irarsite (IrAsS) in P213, no. 198 / r²SCAN+rVV10 / bulk modulus K: 188 GPa
VCo7 in Fm-3m / r²SCAN / E_f: 0.02 eV per atom